compound; symmetry; case; method; remark; ¹⁷⁷Hf isotropic hyperfine parameter a_iso [MHz]; ¹⁷⁷Hf dipolar HFC A_dip (A∥ = A_iso + 2A_dip) [MHz]
monoclinic HfO2; P21/c; vanadium substituting for hafnium, charge +2, spin 1/2, about C1 symmetry, nucleus: Hf with 7 O at 2.02 to 2.25 Å, 2.2 Å from the atom with the most spin; PBEsol on HSE06 geometries; "hardly checked against measurements for such a metal; a lower, rearranged state exists; the isotropic part lacks core polarization"; -10.5; -0.53
zircon-type HfO4Si; -; phosphorus–lanthanum complex (PSi–LaHf), charge +1, spin 1/2, about C2v symmetry, nucleus: Hf with 8 O at 2.08 to 2.34 Å, 2.15 Å from the atom with the most spin, mean of 2 alike; DD-PBE0 on HSE06 geometries; the isotropic part lacks core polarization; -15.4; 2.76
ordered Hf0.5Zr0.5O2; Pc; sulfur substituting for oxygen (SO), polar orthorhombic phase, Hf and Zr in alternate (001) planes, charge +3, spin 1/2, on the O site with 2 Hf and 1 Zr at a mean 2.11 Å, about C1 symmetry, nucleus: Hf with 7 O at 2.06 to 2.35 Å and 1 S at 2.97 Å, 2.97 Å from the atom with the most spin; DD-PBE0 on HSE06 geometries; "this charge is never the stable one; the isotropic part lacks core polarization"; 9.13; 1.22